Relaxed structures from a DFT study of Os on Si's site in SiGe (F-43m); an ordered alloy

They can include metastable forms, forms that only their symmetry keeps from distorting, and reference structures, such as a clean host or a free molecule. Many lattices were held, and may come from another functional. Learned potentials proposed many of the starting structures, and made any amorphous part.

A supercell with the defect (108 Ge, 1 Os and 107 Si atoms), relaxed in r2SCAN:
216
Lattice="-0.0001 0 -16.6403 16.6402 0 0.0001 0 -16.6402 0" pbc="T T T"
Ge 2.775 -13.863 -16.638
Ge 0 -5.55 -16.637
Ge 13.863 -2.775 -16.638
Ge 5.55 0 -16.637
Si 1.397 -15.252 -15.252
Si 6.935 -15.253 -15.252
Si 12.481 -15.254 -15.255
Si 4.161 -12.478 -15.253
Si 9.707 -12.479 -15.254
Si 15.254 -12.48 -15.255
Si 1.387 -9.706 -15.254
Si 6.933 -9.706 -15.254
Si 12.479 -9.707 -15.254
Si 4.159 -6.932 -15.255
Si 9.706 -6.934 -15.254
Si 15.253 -6.935 -15.253
Si 1.38 -4.16 -15.254
Si 6.932 -4.159 -15.255
Si 12.478 -4.161 -15.253
Si 4.16 -1.38 -15.254
Si 9.706 -1.386 -15.254
Si 15.252 -1.397 -15.252
Ge -0.001 -13.867 -13.866
Ge 5.547 -13.868 -13.867
Ge 11.094 -13.867 -13.867
Ge 2.774 -11.093 -13.866
Ge 8.32 -11.094 -13.867
Ge 13.867 -11.095 -13.867
Ge 0.001 -8.321 -13.866
Ge 5.547 -8.32 -13.867
Ge 11.094 -8.32 -13.867
Ge 2.774 -5.546 -13.867
Ge 8.32 -5.547 -13.867
Ge 13.868 -5.547 -13.867
Ge 0 -2.777 -13.864
Ge 5.547 -2.774 -13.867
Ge 11.093 -2.774 -13.867
Ge 2.777 0 -13.863
Ge 8.321 -0.001 -13.866
Ge 13.867 0.001 -13.866
Si 4.161 -15.253 -12.478
Si 9.706 -15.253 -12.48
Si 15.254 -15.254 -12.48
Si 1.389 -12.479 -12.48
Si 6.933 -12.48 -12.481
Si 12.48 -12.48 -12.48
Si 4.16 -9.706 -12.48
Si 9.706 -9.706 -12.48
Si 15.254 -9.706 -12.48
Si 1.386 -6.932 -12.481
Si 6.933 -6.933 -12.481
Si 12.48 -6.933 -12.481
Si 4.159 -4.159 -12.481
Si 9.706 -4.16 -12.48
Si 15.253 -4.161 -12.479
Si 1.386 -1.386 -12.482
Si 6.933 -1.386 -12.481
Si 12.48 -1.389 -12.48
Ge 2.774 -13.867 -11.092
Ge 8.32 -13.867 -11.093
Ge 13.867 -13.867 -11.093
Ge -0.001 -11.094 -11.093
Ge 5.547 -11.094 -11.093
Ge 11.094 -11.094 -11.093
Ge 2.773 -8.319 -11.094
Ge 8.32 -8.32 -11.093
Ge 13.867 -8.32 -11.093
Ge 0.001 -5.548 -11.093
Ge 5.547 -5.547 -11.094
Ge 11.094 -5.547 -11.093
Ge 2.773 -2.773 -11.093
Ge 8.32 -2.773 -11.094
Ge 13.867 -2.774 -11.093
Ge 0.001 -0.001 -11.093
Ge 5.548 -0.001 -11.093
Ge 11.094 0.001 -11.093
Si 1.386 -15.253 -9.707
Si 6.933 -15.254 -9.707
Si 12.48 -15.253 -9.707
Si 4.16 -12.479 -9.706
Si 9.706 -12.48 -9.707
Si 15.254 -12.48 -9.707
Si 1.388 -9.706 -9.708
Si 6.933 -9.706 -9.707
Si 12.48 -9.706 -9.707
Si 4.16 -6.933 -9.708
Si 9.706 -6.933 -9.707
Si 15.254 -6.933 -9.707
Si 1.386 -4.16 -9.707
Si 6.933 -4.16 -9.708
Si 12.48 -4.16 -9.707
Si 4.16 -1.387 -9.707
Si 9.706 -1.388 -9.708
Si 15.253 -1.386 -9.707
Ge 0 -13.867 -8.32
Ge 5.547 -13.868 -8.319
Ge 11.094 -13.867 -8.32
Ge 2.773 -11.093 -8.32
Ge 8.32 -11.094 -8.32
Ge 13.867 -11.094 -8.32
Ge -0.001 -8.321 -8.32
Ge 5.547 -8.32 -8.32
Ge 11.094 -8.32 -8.32
Ge 2.774 -5.547 -8.321
Ge 8.32 -5.547 -8.32
Ge 13.867 -5.547 -8.319
Ge 0.001 -2.773 -8.32
Ge 5.547 -2.774 -8.321
Ge 11.093 -2.773 -8.32
Ge 2.773 -0.001 -8.32
Ge 8.321 0.001 -8.32
Ge 13.867 0 -8.32
Si 4.158 -15.254 -6.933
Si 9.706 -15.253 -6.934
Si 15.253 -15.253 -6.935
Si 1.386 -12.478 -6.935
Si 6.933 -12.48 -6.933
Si 12.48 -12.48 -6.933
Si 4.16 -9.707 -6.934
Si 9.706 -9.706 -6.934
Si 15.253 -9.707 -6.934
Si 1.389 -6.933 -6.934
Si 6.933 -6.933 -6.934
Si 12.48 -6.933 -6.933
Si 4.161 -4.161 -6.935
Si 9.707 -4.16 -6.934
Si 15.254 -4.159 -6.933
Si 1.386 -1.386 -6.933
Si 6.933 -1.389 -6.934
Si 12.478 -1.385 -6.935
Ge 2.775 -2.775 -5.55
Ge 2.774 -13.865 -5.548
Ge 8.32 -13.867 -5.546
Ge 13.867 -13.868 -5.546
Ge 0 -11.094 -5.547
Ge 5.547 -11.095 -5.546
Ge 11.094 -11.094 -5.547
Ge 2.774 -8.321 -5.546
Ge 8.32 -8.32 -5.547
Ge 13.867 -8.32 -5.546
Ge -0.001 -5.548 -5.547
Ge 5.547 -5.547 -5.546
Ge 11.095 -5.547 -5.546
Ge 8.321 -2.774 -5.546
Ge 13.865 -2.774 -5.548
Ge -0.001 0.001 -5.549
Ge 5.548 0.001 -5.547
Ge 11.093 0 -5.547
Si 1.38 -15.251 -4.163
Si 6.933 -15.254 -4.159
Si 12.479 -15.253 -4.161
Si 4.158 -12.481 -4.159
Si 9.706 -12.48 -4.16
Si 15.253 -12.479 -4.161
Si 1.387 -9.707 -4.161
Si 6.933 -9.706 -4.16
Si 12.48 -9.707 -4.16
Si 4.161 -6.935 -4.161
Si 9.706 -6.933 -4.16
Si 15.254 -6.934 -4.159
Si 1.397 -4.162 -4.162
Si 6.935 -4.161 -4.16
Si 12.48 -4.159 -4.159
Si 4.162 -1.398 -4.161
Si 9.706 -1.386 -4.161
Si 15.251 -1.38 -4.163
Ge -0.001 -13.865 -2.774
Ge 5.548 -13.867 -2.774
Ge 11.094 -13.867 -2.773
Ge 2.773 -11.094 -2.772
Ge 8.321 -11.094 -2.774
Ge 13.867 -11.094 -2.773
Ge 0.001 -8.321 -2.772
Ge 5.548 -8.321 -2.772
Ge 11.094 -8.321 -2.774
Ge 2.777 -5.55 -2.774
Ge 8.321 -5.548 -2.772
Ge 13.867 -5.548 -2.774
Ge 0.008 -2.766 -2.765
Ge 5.55 -2.777 -2.773
Ge 11.094 -2.773 -2.772
Ge 2.766 -0.009 -2.764
Ge 8.321 -0.001 -2.772
Ge 13.865 0.001 -2.774
Si 4.162 -15.252 -1.376
Si 9.706 -15.253 -1.387
Si 15.251 -15.251 -1.394
Si 1.386 -12.48 -1.387
Si 6.933 -12.479 -1.384
Si 12.478 -12.478 -1.388
Si 4.16 -9.706 -1.387
Si 9.706 -9.706 -1.385
Si 15.253 -9.707 -1.387
Si 1.386 -6.932 -1.387
Si 6.933 -6.933 -1.387
Si 12.479 -6.934 -1.384
Si 4.16 -4.16 -1.393
Si 9.706 -4.16 -1.387
Si 15.252 -4.162 -1.376
Os 1.38 -1.381 -1.394
Si 6.932 -1.386 -1.387
Si 12.48 -1.386 -1.387
Ge 8.321 -13.867 0.001
Ge 13.865 -13.865 0
Ge 0.001 -11.094 0
Ge 5.547 -11.093 0.001
Ge 11.093 -11.093 0
Ge 2.773 -8.32 0
Ge 8.32 -8.32 0
Ge 13.867 -8.321 0.001
Ge 5.547 -5.546 0.001
Ge 11.093 -5.547 0.001
Ge 2.756 -2.756 -0.017
Ge 8.32 -2.773 0
Ge 0.009 -0.009 -0.008
Ge 11.094 -0.001 0
